[DFT (r2SCAN)] monoclinic nickel ruthenium arsenide (NiRu3As4) (Pm, No. 6): real part of the dielectric function at 633 nm = 9.6, imaginary part of the dielectric constant at a wavelength of 633 nm = 20
[DFT (r2SCAN)] trigonal titanium silver boride (TiAgB) (P-3m1, No. 164): real part of the dielectric function at 633 nm = -6.7, imaginary part of the dielectric constant at a wavelength of 633 nm = 12
[DFT (r2SCAN)] YNbSi (I4/mmm): real part of the dielectric function at 633 nm = 4.2, imaginary part of the dielectric constant at a wavelength of 633 nm = 17
[DFT (r2SCAN)] cubic Pd-Hg compound PdHg (P2_13, No. 198): real part of the dielectric function at 633 nm = -6.4, imaginary part of the dielectric constant at a wavelength of 633 nm = 11